DFT results

When a neutral C-on-N antisite defect (C_N) (site 1 of 3) in trigonal V₂Ta₂CN₃ (space group P3m1, trigonal) (32-atom cell, from the pure elements) is calculated with vdW-DF2 (remark: doubtful: it includes the strain energy of another functional's geometry), the E_f is 1.56 eV.